Computed values

bare Ge(100), with buckled dimers (p(2×2)), adsorbed product of the step Ti(NMe2)4 → Ti(NMe2)3* + NMe2*, coverage 0.78 per nm²
functional: r2SCAN on r2SCAN+rVV10 geometries
remark: the product may have lower forms
vacuum-level shift upon adsorption (vs. the adsorbate-free surface): -1.33 eV

hydroxylated wurtzite ZnO(0001) (5.6 bridging OH/nm²), intact adsorbed BCl3, surface concentration Γ = 0.92 nm⁻²
functional: r2SCAN on r2SCAN+rVV10 geometries
remark: the slab has an unscreened polarization field; at best metastable, as a reacted form is lower; a bond of the surface opens
vacuum-level shift upon adsorption (vs. the adsorbate-free surface): 2.03 eV

Si0.5Ge0.5(100) with Si–OH and Ge–H on every dimer, alternating sides along the dimer row, reacted ClF3 (split into Cl (on Si) and 3 × F (on Si)), surface concentration Γ = 0.82 nm⁻²
functional: r2SCAN on r2SCAN+rVV10 geometries
remark: one random arrangement of the alloy; other products may be lower
vacuum-level shift upon adsorption (vs. the adsorbate-free surface): 0.24 eV

hydroxyl-covered monoclinic ZrO2(-111) with a bridging OH density of 4.5 × 10¹⁴ cm⁻², adsorbed product of the step O-H* + BCl3 → O-BCl2* + HCl, surface concentration Γ = 0.75 nm⁻²
functional: r2SCAN on r2SCAN+rVV10 geometries
remark: the product may have lower forms
vacuum-level shift upon adsorption (vs. the adsorbate-free surface): 0.67 eV

hydroxylated monoclinic HfO2(-111), with 2.3 terminal OH and 2.3 bridging OH per nm², intact adsorbed Hf(OiPr)4, coverage 0.57 per nm²
functional: r2SCAN on r2SCAN+rVV10 geometries
vacuum-level shift upon adsorption (vs. the adsorbate-free surface): -0.50 eV

clean AlN(10-10) surface, reacted TaCl5 (split into Cl4Ta (on Al and N) and Cl (on Al)), surface concentration Γ = 1.08 nm⁻²
functional: r2SCAN on r2SCAN+rVV10 geometries
remark: other products may be lower
vacuum-level shift upon adsorption (vs. the adsorbate-free surface): 0.97 eV

adsorbate-free β-Si3N4(0001), reacted SiMe4 (split into C4H9Si (on Si) and 3 × H (on N)), surface concentration Γ = 0.67 nm⁻²
functional: r2SCAN on r2SCAN+rVV10 geometries
remark: the surface is metastable, as it has a lower form; other products may be lower
vacuum-level shift upon adsorption (vs. the adsorbate-free surface): -0.84 eV

a-InGaZnO4 with OH coverage of 6.9 nm⁻², adsorbed product of the step O-H* + O-ZnEt* → (O)2Zn* + C2H6 (earlier: ZnEt2 binds at O-H and loses Et as C2H6), surface concentration Γ = 0.86 nm⁻²
functional: r2SCAN on r2SCAN+rVV10 geometries
remark: one small patch, and a learned potential made the glass; the surface is metastable, as it has a lower form; the product may have lower forms
vacuum-level shift upon adsorption (vs. the adsorbate-free surface): 0.38 eV

bare 4H-SiC(11-20), reacted SiCl4 (split into Cl3Si (on C and Si) and Cl (on Si)), surface concentration Γ = 0.93 nm⁻²
functional: r2SCAN on r2SCAN+rVV10 geometries
remark: other products may be lower
vacuum-level shift upon adsorption (vs. the adsorbate-free surface): -0.32 eV

hydroxylated α-Al2O3(0001), with 15.3 bridging OH per nm², adsorbed product of the step O-H* + Ta(NtBu)(NEt2)3 → O-Ta(NtBu)(NEt2)2* + HNEt2, coverage 0.73 per nm²
functional: r2SCAN on r2SCAN+rVV10 geometries
remark: the product may have lower forms
vacuum-level shift upon adsorption (vs. the adsorbate-free surface): 0.51 eV

In2O3(111) (bixbyite, hydroxylated, bridging OH: 3.4 nm⁻²), adsorbed product of the step O-H* + SiH(NMe2)3 → O-SiH(NMe2)2* + HNMe2, surface concentration Γ = 0.56 nm⁻²
functional: r2SCAN on r2SCAN+rVV10 geometries
remark: the product may have lower forms
vacuum-level shift upon adsorption (vs. the adsorbate-free surface): -0.19 eV

clean anatase TiO2(101) surface, intact adsorbed HfI4, surface concentration Γ = 0.86 nm⁻²
functional: r2SCAN on r2SCAN+rVV10 geometries
vacuum-level shift upon adsorption (vs. the adsorbate-free surface): 0.80 eV

(2×1)-reconstructed Si(100) surface with each dimer atom capped by one Cl, reacted ZnMe2 (split into CH3ClZn (with Cl from the slab, with no bond to the surface) and CH3 (on Si)), surface concentration Γ = 0.85 nm⁻²
functional: r2SCAN on r2SCAN+rVV10 geometries
remark: other products may be lower
vacuum-level shift upon adsorption (vs. the adsorbate-free surface): -0.14 eV

clean Cu2O(111) surface, intact adsorbed EtSH, surface concentration Γ = 0.81 nm⁻²
functional: r2SCAN on r2SCAN+rVV10 geometries
remark: another termination may be more stable; the surface is metastable, as it has a lower form
vacuum-level shift upon adsorption (vs. the adsorbate-free surface): -0.95 eV

α-quartz SiO2(10-10) carrying 7.6 nm⁻² of vicinal silanols, adsorbed atomic O, surface concentration Γ = 0.76 nm⁻²
functional: r2SCAN on r2SCAN+rVV10 geometries
remark: at best metastable, as a reacted form is lower; a bond of the surface opens
vacuum-level shift upon adsorption (vs. the adsorbate-free surface): -0.03 eV

adsorbate-free β-Ga2O3(010), adsorbed product of the step TiCl4 → TiCl3* + Cl*, surface concentration Γ = 0.73 nm⁻²
functional: r2SCAN on r2SCAN+rVV10 geometries
remark: the surface is metastable, as it has a lower form; the product may have lower forms
vacuum-level shift upon adsorption (vs. the adsorbate-free surface): 0.03 eV